First-principles data

Within one-shot HSE06 on r²SCAN+rVV10 orbitals and geometries, a T-phase (P42/nmc) HfO2 (110) film with 6 layers of metal ions and vacuum on both sides (Miller indices refer to a 3.6 × 3.6 × 5.2 Å cell, 2 O per 26 Å² cell on each surface replaced by 2 F each) (remark: not checked against measurements; it may have no barrier to the lower form; the bare film was held to its symmetry; only metastable) is found to have a ΔE per O → 2 F exchange vs. the bare slab (HF in, H2O out, negative if favorable) of -2.657 eV and an ionisation potential shift relative to the clean slab (measured from the bulk valence band maximum, averaged over the two faces) of 0.00 eV.

a free-standing (011) film of 8 cation layers cut from polar orthorhombic (Pca21) ZrO2 (polar axis c, with 1 HCl taken up on each face per 38 Å² cell) was studied in r²SCAN on r²SCAN+rVV10 geometries (remark: not checked against measurements; includes the effect of the field from its faces' net charge; it may have no barrier to the lower form; rough, as the bare film leaves this phase; only metastable), where its ΔE_ads per HCl vs. the bare slab (exothermic if negative) equals -1.330 eV.

Within r²SCAN on r²SCAN+rVV10 geometries, a freestanding (111)-oriented Hf0.5Zr0.5O2 thin film 2 cation layers thick, cut from the ferroelectric orthorhombic Pca2_1 phase (polar axis along c, alternating Hf and Zr planes, 4 H2O adsorbed per 45 Å² surface cell on each side) (remark: the same calculation in r2SCAN+rVV10 missed its lab check; includes the effect of the field from its faces' net charge) is found to have a ΔE_ads per H2O vs. the bare slab (exothermic if negative) of -1.135 eV.